Calculated properties

SiMe4 adsorbed on Si(111), with one Cl on each top Si atom (associative (non-dissociative) adsorption at 0.87 nm⁻²) was studied in HSE06-D3//r2SCAN+rVV10 (remark: not checked against measurements), where its E_ads (negative for stable adsorption) equals -0.35 eV.
RhCp(CO)2 adsorbed on Rh(211) precovered with 11.2 H per nm² (surface cell area 1.78 nm²) was studied in RPBE//rev-vdW-DF2 (remark: the same calculation in rev-vdW-DF2 missed its lab check on clean surfaces; an adsorbate's ring lies on the surface, and has nearly left its metal), where its adsorption energy (negative values indicate binding) equals -1.20 eV.
Co(Me-amd)2 adsorbed on Si-terminated CoSi2(111) precovered with 8.1 Cl per nm² (1.49 nm² cell, Me-amd: N,N'-dimethylacetamidinate) was studied in r2SCAN+rVV10//rev-vdW-DF2 (remark: the same calculation in rev-vdW-DF2 missed its lab check on clean surfaces; the surface itself rearranges; includes a transfer of charge that depends on the cell, and is probably overstated; may be bound too weakly, as this method favours another spin), where its adsorption energy (negative values indicate binding) equals -2.07 eV.
Within RPBE//rev-vdW-DF2, Ru(CO)4 adsorbed on Ru(0001) already carrying 3.9 CO adsorbates per square nanometre (surface cell area 1.02 nm²) (remark: the same calculation in rev-vdW-DF2 missed its lab check on clean surfaces; a ligand is bound by another atom than usual; an adsorbed state may be short-lived) is found to have an adsorption energy (negative values indicate binding) of -1.61 eV.
atomic N adsorbed on α-cristobalite SiO2(101) with 4.9 Si-H per nm² (coverage 0.61 per nm²) was studied in ωB97M-V//r2SCAN+rVV10 (remark: not checked against measurements; at best metastable, as a reacted form is lower in r2SCAN+rVV10; a bond of the surface opens), where its E_ads (negative for stable adsorption) equals -0.27 eV and its binding energy relative to ½ N2 (negative = more stable than ½ N2) equals 4.74 eV.
Ir(Me-amd)(CO)2 adsorbed on Ir(111) precovered with 23.6 B per nm² (1.61 nm² cell, Me-amd: N,N'-dimethylacetamidinate) was studied in r2SCAN+rVV10//rev-vdW-DF2 (remark: the same calculation in rev-vdW-DF2 missed its lab check on clean surfaces; the surface itself rearranges; the layer rearranges into a higher form than its reference, and a lower one may exist; the search may have missed a lower arrangement of the layer), where its adsorption energy (negative values indicate binding) equals -3.48 eV and its change in adsorption energy relative to the clean surface (positive = weaker binding) equals 0.47 eV.
Within r2SCAN+rVV10//rev-vdW-DF2, Cl_ad on the Si-terminated NiSi2(111) slab already bearing 5.2 CH2CHCH2 adsorbates per nm² (surface cell area 1.15 nm²) (remark: the same calculation in rev-vdW-DF2 missed its lab check on clean surfaces; the surface itself rearranges; the layer has a lower arrangement that the search missed; the search may have missed a lower arrangement of the layer) is found to have an adsorption energy (negative values indicate binding) of -3.67 eV and a change in adsorption energy relative to the clean surface (positive = weaker binding) of 0.00 eV.
HiPr-amd adsorbed on Al-terminated Ni2Al3(10-11) (HiPr-amd: N,N'-diisopropylacetamidine) was studied in RPBE//rev-vdW-DF2 (remark: the same calculation in rev-vdW-DF2 missed its lab check), where its adsorption energy (negative values indicate binding) equals -0.45 eV and its formation energy w.r.t. CH4(g) + NH3(g) + H2(g) equals 7.80 eV.